| Crystal | Space group | System | Theory | Average DOS within approximately ±0.4 eV of the Fermi level [states/eV per atom] |
|---|---|---|---|---|
| GeSiSn$_{2}$ | Pm | shear strain of +3.6% between the [010] and [100] directions | revPBE | 0.095 |